Simulation summary

* LaNi2GaSi (I4mm, #107): r2SCAN net magnetic moment 0.0 μB per atom
* KGeP (P6_3mc, #186): r²SCAN+rVV10 net magnetic moment 0.0 μB per atom
* RhIr2Te3Cl3 (Cmc21): r²SCAN+D4 net magnetic moment 0.0 μB per atom
* CaGaSiH (P3m1): r2SCAN net magnetic moment 0.0 μB per atom